Computed values

Fe6In2SnPb3 in Imm2
functional: optB86b-vdW
remark: not the ground state
net spin moment: 1.0 μB per atom

Al<sub>2</sub>B<sub>2</sub>Mn<sub>3</sub> in Cmmm, no. 65, antiferromagnetic order between adjacent (001) planes
functional: HSE
net spin moment: 0.0 μB per atom

AsCdGdO in P4/nmm, no. 129, -2.4% biaxial strain parallel to (001)
functional: r²SCAN
net spin moment: 1.8 μB per atom

Co<sub>3</sub>Ir<sub>3</sub>TaW in Amm2, no. 38
functional: v2-sregTM
net spin moment: 0.3 μB per atom

DyPbPt in F-43m, no. 216, lattice parameters set to DyAuPb values
functional: r²SCAN
net spin moment: 1.7 μB per atom

ZrCrSi4C6 in Pmm2, -1% uniaxial strain along [001]
functional: r²SCAN
net spin moment: 0.2 μB per atom

F<sub>4</sub>Gd<sub>3</sub>O<sub>2</sub> in I4/mmm, no. 139
functional: HSE
net spin moment: 2.4 μB per atom

O'3-NaNiO2 in C2/m
functional: r2SCAN+rVV10
net spin moment: 0.2 μB per atom

O<sub>4</sub>TaV in Pmc2<sub>1</sub>, no. 26
functional: PBEsol+SOC
net spin moment: 0.3 μB per atom

Fe3Si in Fm-3m, spins alternating (110) planes
functional: GGA-PBEsol
net spin moment: 0.0 μB per atom
observed: Fe3Si (DO3, Fm-3m): saturation moment per atom 1.2 μB (extrapolated to 0 K)

AlCu<sub>2</sub>Fe in Fm-3m, no. 225
functional: GGA-PBEsol
remark: not the ground state
net spin moment: 0.7 μB per atom

Fe<sub>3</sub>In in P6<sub>3</sub>/mmc, no. 194, all spins aligned parallel
functional: PBEsol+SOC
net spin moment: 1.7 μB per atom